{"formula": "MgSc2Ag", "sg": "Fm-3m", "case": "on the lattice of MgY2Ag", "xc": "OFR2", "calculated band gap [eV]": 0.0}
{"formula": "GaAlNP", "sg": "Pmc2_1", "xc": "GGA-PBEsol", "lowest optical phonon at the zone centre (negative if imaginary) [cm⁻¹]": 102.2, "mean lattice thermal conductivity at 300 K [W/(m K)]": 32.81, "mean lattice thermal conductivity at 300 K with a single isotope of each element [W/(m K)]": 33.50}
{"formula": "Sr2BN2I", "sg": "R-3m", "xc": "r²SCAN", "mean electron mass [electron masses]": 0.40}
{"formula": "ordered RbCl0.25Br0.75", "sg": "Pm-3m", "case": "-1.2% [110] uniaxial strain", "xc": "BEEF-vdW", "energy relative to the unstrained cell [meV/atom]": 0.307, "uniaxial stress, positive in tension [GPa]": -0.160}
{"formula": "Cu2SiO3", "sg": "Cmc2_1", "case": "(100) in-plane biaxial strain of +1.6%", "xc": "HSE06+D3(BJ)", "lowest optical phonon at the zone centre (negative if imaginary) [cm⁻¹]": 57.66}
{"formula": "ZrTiSi", "sg": "I4/mmm", "xc": "HSE", "elastic constant C33 [GPa]": 302.0, "elastic constant C44 [GPa]": 99.47, "Poisson's ratio (Hill average)": 0.331}
{"formula": "Ru3PdAl4", "sg": "Pmmm", "xc": "HSE", "calculated band gap [eV]": 0.0}
{"formula": "ZrWC", "sg": "P-62m", "xc": "RPA@r²SCAN", "energy of formation [eV per atom]": 0.0}